Calculated properties

LaMgIrSn2 [P4/nmm], (101) surface by learned potential, on a structure that it relaxed and DFT didn't -> adsorption energy of H by a learned potential, which relaxed the structure -0.36 eV, adsorption energy of C by a learned potential, which relaxed the structure 2.32 eV, adsorption energy of CH3 by a learned potential, which relaxed the structure 0.67 eV